* amorphous SiO₂ with a surface OH concentration of 4.1 per nm², reaction (O)2Hf(NEtMe)2* + H2O → (O)2Hf(NEtMe)(OH)* + HNEtMe (co-reactant's ligand exchange; following O-H* + Hf(NEtMe)4 → O-Hf(NEtMe)3* + HNEtMe and then O-H* + O-Hf(NEtMe)3* → (O)2Hf(NEtMe)2* + HNEtMe; the grafted Hf is bonded to two O of the surface), 1.45 nm² cell: rev-vdW-DF2//r2SCAN+rVV10 (remark: r2SCAN+rVV10 missed its lab check on barriers; one patch of a glass that a learned potential made; the reference surface relaxed to a lower form) activation barrier from the adsorbed state 0.18 eV, transition-state energy relative to the separated reactants -0.56 eV, reverse activation barrier measured from the adsorbed final state 0.70 eV, effective energy barrier including the desorption step (largest climb from any state to any later state) 1.01 eV
* Si0.5Ge0.5(100)-(2×1), with one Cl on each dimer atom, etch step Cl2(g) → Cl (held as an anion, near the surface but with no covalent bond to it) + Cl (on the site's own Si and its neighbour Ge), with the surface's Si-Ge (the named bond) parted (the first reaction of Cl2 near the Si-Ge dimer bond of (*Ge)(*GeCl)(*Si)SiCl), 1.22 nm² cell: HSE06-D3(BJ)//r2SCAN+rVV10 (remark: r2SCAN+rVV10 missed its lab check on barriers; another bond may react more easily; one random arrangement of the alloy) intrinsic activation energy (relative to the adsorbed reactant) 0.70 eV, transition-state energy relative to the separated reactants 0.48 eV, barrier height for the reverse reaction 0.53 eV, Ea,overall (largest rise from any state to a later one) 0.70 eV